First-principles data

CaNi4O8 [R-3m, #166] | r2SCAN+rVV10 | maximum site-projected spin moment: 1.690 μ_B
MgCu2SiS2Se2 [Fmm2, #42] | PBEsol | formation energy from the elements: -0.63 eV per atom